DFT-HSE06 run on LaY2InN (space group P4/mmm) (remark: doubtful: it includes the strain energy of another functional's geometry) finished: energy of mixing from La3InN and Y3InN in the Pm-3m structure = 38.16 meV/atom